Computed values

formula & case & expt. & functional & bulk modulus K [GPa] \\
\hline
NaCl-type RbBr & at 4.5 GPa & RbBr (NaCl structure, Fm-3m) at ambient pressure: bulk modulus 13.24 GPa (ultrasonic) & PBE & 32 \\